DFT results

aluminum antimonide (AlSb), substitutional chromium on the aluminum site; DD-RSH-CAM (remark: this charge state isn't settled); minimum Cr–Sb interatomic distance in charge state +1: 2.71 Å; magnitude of the Cr displacement from its lattice site for defect charge +1: 0.14 Å; minimum Cr–Sb interatomic distance in charge state 0: 2.69 Å; magnitude of the Cr displacement from its lattice site for defect charge 0: 0.06 Å; minimum Cr–Sb interatomic distance in charge state -1: 2.71 Å; magnitude of the Cr displacement from its lattice site for defect charge -1: 0.01 Å